Q: What does DFT-PBEsol give for the (001) surface of Ag2ZnF5 in Cmcm (15.9 Å film)?
A: The γ_surf is 0.21 J/m2.